When a neutral Ti vacancy defect in Ti2AlO in No. 194 (32-atom cell) is calculated with r2SCAN, the density of states within about 0.4 eV of the Fermi level is 0.569 states/eV per atom.
When I substituting for Se (site 1 of 2) in Zn2SeTe in No. 1 (1 in 8) is calculated with r2SCAN+rVV10, the computed widest gap near the Fermi level is 1.599 eV and the computed gap between filled and empty levels is 0.000 eV. In experiments on undoped ZnSe0.5Te0.5 (alloy, F-43m), the band gap is 2.12 eV.